Calculated properties

At the r2SCAN level, Fe3Si (space group Pm-3m) (on the lattice of Fe3Ge) shows a density of states within about 0.2 eV of the Fermi level of 0.411 states/eV per atom, a mean Fermi velocity of 5.146 10⁵ m/s, a spin polarisation near the Fermi level of 1.00 % and a largest spin moment on one atom of 2.712 μB. Experiment gives unstrained Fe3Si (DO3, Fm-3m) an ordered moment of 2.2 μB (for Fe, B site).
At the r2SCAN+D4 level, Ag2Ga2SSe3 (space group P3m1) (lattice parameters set to In2Ga2SSe3 values) shows a density of states within about 0.2 eV of the Fermi level of 0.404 states/eV per atom.
According to PBEsol, Nb6BiSb (space group Pm-3) (biaxially strained by -0.5% in the (001) plane) (remark: doubtful) has a density of states within about 0.2 eV of the Fermi level of 0.443 states/eV per atom.
According to PBE+SOC, HfZrMo2N4 (space group Pmm2) (biaxially strained by +2% in the (001) plane) has a density of states within about 0.2 eV of the Fermi level of 0.309 states/eV per atom.
At the PBE level, Nb4AsP3 (space group C2) (remark: doubtful) shows a density of states within about 0.2 eV of the Fermi level of 0.123 states/eV per atom.
At the PBEsol level, Ni6InAs (space group P4/mmm) (remark: doubtful) shows a density of states within about 0.2 eV of the Fermi level of 0.593 states/eV per atom.
According to LDA, a freestanding sheet of HfTaS2Te2 has a density of states within about 0.2 eV of the Fermi level of 0.524 states/eV per atom.
At the PBEsol level, Fe3Co2Ni (space group P4/mmm) shows a density of states within about 0.2 eV of the Fermi level of 1.019 states/eV per atom, a spin polarisation near the Fermi level of -72.43 % and a largest spin moment on one atom of 2.747 μB.
At the LDA level, WMoAs2I2 (space group P-6m2) shows a density of states within about 0.2 eV of the Fermi level of 0.961 states/eV per atom.
At the r2SCAN level, Ni3Cu3InSn (space group Pmm2) (on the lattice of Ni3Au3InSn) shows a density of states within about 0.2 eV of the Fermi level of 0.742 states/eV per atom, a spin polarisation near the Fermi level of -34.47 % and a largest spin moment on one atom of 0.608 μB.
At the r2SCAN level, ZrNbN2 (space group P4/mmm) (biaxially strained by +2.4% in the (001) plane) shows a density of states within about 0.2 eV of the Fermi level of 0.466 states/eV per atom and a mean in-plane stress, positive in tension of 13.35 GPa.
According to PBEsol, L10 TiGa (+2.4% biaxial strain in (001), no Poisson relaxation) has a density of states within about 0.2 eV of the Fermi level of 0.737 states/eV per atom, a mean Fermi velocity of 4.103 10⁵ m/s, an energy relative to the unstrained cell of 14.22 meV/atom and a mean in-plane stress, positive in tension of 6.288 GPa.